DFT results

[PBE] MoP2 (Cmc21): ΔE_f = -0.6 eV per atom